First-principles data

We ran r2SCAN on cubic ScRhSe (No. 216) and found that its net magnetic moment μ is 0.00 μB/atom.